Calculated properties

- orthorhombic FePt3Ni2 (No. 47): PET-OMat-S (machine-learned potential) incompressibility 180 GPa
- In4Sb3P (P-43m): LDA lowest optical phonon frequency at Γ (imaginary shown as negative) 41.07 cm⁻¹